{"formula": "CH₃CH(CH₃)OH* decomposition to CH₃C(CH₃)OH* and H* on the (111) face of rhodium carrying 1.9 acetylacetonate groups per square nanometer", "case": "1.57 nm² cell, acac: acetylacetonate", "xc": "r2SCAN+rVV10//rev-vdW-DF2", "remark": "the same calculation in rev-vdW-DF2 missed its lab check on clean surfaces' barriers; the barrier may be too high, as the path starts above the reactants' lowest state; the slab's lower magnetic state isn't used", "E_a from the adsorbed reactant [eV]": 1.17}
{"formula": "amorphous GeS2", "case": "reaction S-S + NH3 → S-NH2 + H-S of one molecule with one S-S bond, at one 2.02 Å bond picked as typical, with the attacked S bonded to 1 S and 1 Ge, and the leaving S to 1 S and 1 Ge at an angle of 105° to the bond, at the transition state", "xc": "r2SCAN+rVV10", "remark": "a learned potential made the glass; the highest of 2 saddles", "partial charge of the attacked sulfur from Bader analysis [e]": 0.30, "net Bader charge on the departing S [e]": -0.21, "net Bader charge on the reacting molecule's N [e]": -1.13, "net Bader charge on the transferring H [e]": 0.31}
{"formula": "surface reaction MoCl₄* + SiH₃* → MoCl₃* + SiH₃Cl* on the mixed Mo/Si-terminated (110) surface of tetragonal MoSi₂", "xc": "harmonic transition-state theory on optB88-vdW//rev-vdW-DF2", "remark": "the same calculation in rev-vdW-DF2 missed its lab check on barriers", "lg(k_f/s⁻¹) at 200 °C, site-normalised, unit coverages": 5.1, "lg(k_f/s⁻¹) at 300 °C, site-normalised, unit coverages": 6.6, "lg(k_f/s⁻¹) at 400 °C, site-normalised, unit coverages": 7.6, "log10 k_b (s⁻¹ per site, unit coverages) at 300 °C": 10.0}
{"formula": "third intermediate in the aqueous cleavage of the Si-O bond of Si(OSiH3)F2-OSiH3 (a cluster model of SiO2) by acid hydrolysis with H3O⁺", "case": "6 further explicit waters, etchant at 1 mol/L, associative path; at this point: adduct", "xc": "B3LYP-D4/C-PCM", "Si(central)–O(leaving) bond length [Å]": 1.934}
{"formula": "amorphous ternary oxide containing indium and gallium in a mole ratio of 1 to 5", "case": "O atom (bonded to 1 In and 2 Ga; 3.13 Å from the defect) at an O vacancy holding one H (charge -1; as H on metal; the missing O was bonded to 1 In and 2 Ga; nearest metals Ga at 1.3 Å, Ga at 2.0 Å, In at 2.2 Å, Ga at 3.5 Å and Ga at 3.6 Å)", "xc": "DFT-r2SCAN", "remark": "such values missed their lab check; a learned potential made the glass; metals trap two of the electrons, and in HSE06 such forms are almost never as stable as charge +1", "¹⁷O quadrupolar coupling constant C_Q [MHz]": 6.19, "asymmetry η_Q of the quadrupole coupling tensor": 0.40}
{"formula": "SiH₂Cl₂ over fluorinated c-In₂O₃(111) (bixbyite, 10.1 F per nm²)", "case": "coverage 0.56 per nm², reacted: split into SiH2FCl (with F from the surface, unbound) and Cl (on In), 1 Si-Cl bond opened", "xc": "ωB97M-V//r2SCAN+rVV10", "remark": "not checked against measurements; one of several forms of this termination; other products may be lower", "adsorption energy with surface reaction, referenced to the gas-phase molecule (exothermic negative) [eV]": -1.54}
{"formula": "amorphous In-Ga-Zn oxide (In:Ga:Zn = 1:2:1)", "case": "O atom (bonded to 2 Ga and 1 Zn; 2.60 Å from the defect) at interstitial H (charge -1; as H on metal; nearest metals Ga at 1.5 Å, Zn at 2.3 Å, Ga at 3.1 Å, Ga at 3.2 Å and Ga at 3.2 Å)", "xc": "HSE06 on r2SCAN geometries", "remark": "such values missed their lab check; a learned potential made the glass; usually not the lowest form at this charge", "¹⁷O quadrupolar coupling constant C_Q [MHz]": 4.90}
{"formula": "conversion of [SiF₃(BH₃)]⁻ and HF to [BH₄]⁻ and SiF₄ in water", "case": "undissociated molecules at 1 mol/L in pure water, no explicit solvent", "xc": "PBE0-D3(BJ)/SMD//B3LYP-D4", "remark": "checked against only a few measurements; the continuum hydrates HF too weakly; continuum solvation is poor at so high a charge", "reaction free energy at 25 °C [kJ mol⁻¹]": -50.5}